First-principles data

[r2SCAN] grain-boundary Zr in fcc Cu (Σ27 symmetric tilt, (115) plane, [11̄0] axis), most energetically favourable site, 1 impurity atom per 1.00 nm²: shortest Zr–Cu interatomic distance involving the solute = 2.60 Å, Bader charge of the Zr solute = 1.58 e, Voronoi volume of the Zr solute = 14.1 Å3